Calculated properties

r²SCAN run on U2As3Se (P4mm) (remark: the crystal is unstable) finished: energy given off on taking up solid Fe = 0.33 eV per atom